First-principles data

Ti diffusing along the Σ7 (321) grain boundary with symmetric tilt about [1̄11] in face-centred cubic Rh by PBEsol (remark: the same calculation in r2SCAN missed its lab check) → activation energy including any defect formation (along [-111]) 1.98 eV, activation energy including any defect formation (along [1-45]) 2.10 eV, activation energy in the easiest direction minus the bulk's -2.09 eV, activation energy in the easiest direction minus the bulk's, plus the segregation energy -2.17 eV
Sn migration along the hcp Ru (112̄2)[11̄00] symmetric tilt GB by r2SCAN (remark: this method missed its lab check) → activation energy including any defect formation (along [1-100]) 4.04 eV, activation energy including any defect formation (along [11-2-3]) 3.63 eV, activation energy in the easiest direction minus the bulk's -1.15 eV, activation energy in the easiest direction minus the bulk's, plus the segregation energy -1.71 eV
S diffusion along the coincidence interface of Cu(111) with bcc Ta(110), matched at 14:10 surface cells, rotated by 10.2°, Ta strained by 3.1% and -2.7% by RPBE (remark: the same calculation in r2SCAN missed its lab check; an idealized interface) → activation energy including any defect formation (along [-101]) 1.82 eV, activation energy including any defect formation (along [1-21]) 1.82 eV, activation energy in the easiest direction minus the bulk's 0.54 eV, activation energy in the easiest direction minus the bulk's, plus the segregation energy -1.27 eV
Mg diffusion in fcc Al along the Σ3 (112) symmetric tilt grain boundary with tilt axis [11̄0] by PBEsol (remark: the same calculation in r2SCAN missed its lab check) → activation energy including any defect formation (along [1-10]) 0.97 eV, activation energy including any defect formation (along [11-1]) 1.25 eV